Calculated properties

[rev-vdW-DF2] a-SiO₂ surface at a coverage of 4.1 OH/nm², band of the bend of CH bonded to two C and Hf (mixed with the C-C stretch of CH bonded to two C and Hf; the 4th highest in wavenumber of 6 such; 2 modes per cell) at the reacting site before the step O-H* + (O)2Hf(C5H5)(NMe2)* → (O)3Hf(C5H5)* + HNMe2 (earlier: HfCp(NMe2)3 binds at O-H and loses NMe2 as HNMe2, then the grafted group loses NMe2 as HNMe2 to another O-H), 1.5 nm² cell (remark: not checked against measurements; one small patch, and a learned potential made the glass): surface-normal component of the infrared intensity per cell = 21 km/mol